Calculated properties

With GW (G0W0@PBE), we obtain for lutetium tantalate (LuTaO₄) [No. 115] (remark: doubtful) a calculated E_gap of 2.79 eV. With LDA, we obtain for GaAsS₂Se₂ [No. 6] (remark: doubtful: it includes the strain energy of another functional's geometry) a heat of formation of -0.18 eV atom⁻¹. With GW (G0W0@PBE), we obtain for the indium gallium aluminum oxide InGaAl₂O₆ [No. 146] (pressurized to 7.5 GPa) a calculated E_gap of 5.56 eV. With rSCAN, we obtain for the barium calcium zirconium oxide BaCaZr₂O₆ [No. 123] a calculated min. direct gap of 4.166 eV. With PBE, we obtain for ZnLaYO4 [I4mm] a heat of formation of -2.70 eV atom⁻¹. With HSE06, we obtain for the lanthanum scandium aluminum oxide La₂ScAlO₆ [No. 123] (pressurized to 4 GPa) a calculated min. direct gap of 4.364 eV. Calculations on the Bi-Cu-Sn compound Bi₃Cu₃Sn₂ [No. 25] with PBEsol yield a mass density of 9.667 g/cm^3, an average nearest-neighbor distance of 2.682 Å, a unit cell dimension a of 3.757 Å, a unit-cell edge length b of 8.389 Å, a lattice constant c of 5.751 Å and a ⟨d⟩ from the Bi site to its 12 NNs of 3.297 Å. Calculations on InSbCl₃I₃ [No. 143] (keeping the BiSbCl₃I₃ lattice) with PBE+D3(BJ) (remark: doubtful) yield an average electron effective mass of 0.83 m_e. With PET-OMAD-S (machine-learned potential), we obtain for Nb₆WC₂P₅ [No. 156] a mean atomic volume of 14.1 A^3/atom. Calculations on the lithium gold arsenide Li₂AuAs [No. 225] with LDA yield a lowest zone-centre optic mode frequency (negative when imaginary) of 93.60 cm^-1. With PBE, we obtain for TaNbCN [No. 25] a unit cell dimension a of 2.875 Å, a unit-cell edge length b of 3.010 Å, a lattice constant c of 10.39 Å, a mass density of 11.07 g/cm^3 and an average nearest-neighbor distance of 2.243 Å. With PET-OMat-S (machine-learned potential), we obtain for Sn3Si [P3m1] a mean atomic volume of 32.3 A^3/atom. Calculations on GeSiO4 [P321] with r²SCAN yield a mean atomic volume of 16.7 A^3/atom. Calculations on the scandium gallium nitride ScGaN₂ [No. 123] with rSCAN (remark: doubtful: the gap is so narrow that the bands may be crossed or inverted) yield a calculated min. direct gap of 0.877 eV. Calculations on Mg₃SnSi₂N₆ [No. 157] (+1% (112̄0) biaxial strain) with rSCAN yield a calculated min. direct gap of 0.662 eV. With PBEsol, we obtain for RuCoIrPdSi₈ [No. 25] a mean atomic volume of 14.5 A^3/atom. Calculations on the ruthenium cobalt nickel silicide RuCoNi₂Si₈ [No. 10] with SevenNet-l3i5 (machine-learned potential) yield a heat of formation of -0.43 eV atom⁻¹. With MACE-MPA-0 (machine-learned potential), we obtain for the strontium zinc sulfide SrZnS₂ [No. 166] a heat of formation of -1.21 eV atom⁻¹. With rVV10, we obtain for the tungsten platinum selenide WPtSe₄ [No. 10] a mean atomic volume of 22.6 A^3/atom. With PBEsol, we obtain for the magnesium zinc oxide MgZn₃O₄ [No. 156] (-1.2% (0001) biaxial strain) (remark: doubtful) a mean high-frequency relative permittivity of 4.509 and a static refractive index n(0) averaged over directions of 2.123. Calculations on LuYAl2O6 [R32] with PBE yield an average electron effective mass of 0.63 m_e. With SevenNet-l3i5 (machine-learned potential), we obtain for TmAg₂B₂C [No. 139] a modulus of rigidity (Hill average) of 21.39 GPa, an E_Hill of 61.26 GPa, an elastic constant C11 of 158.2 GPa, an elastic constant C12 of 123.4 GPa, an elastic constant C13 of 143.6 GPa and an elastic constant C33 of 294.7 GPa. Calculations on the strontium zirconium tin oxide Sr₂ZrSnO₆ [No. 225] with RPBE yield a calculated E_gap of 4.32 eV. With PBE+U, we obtain for the gadolinium ruthenium carbide Gd₃Ru₈C₆ [No. 69] a unit cell dimension a of 5.460 Å, a unit-cell edge length b of 9.747 Å and a lattice constant c of 16.70 Å.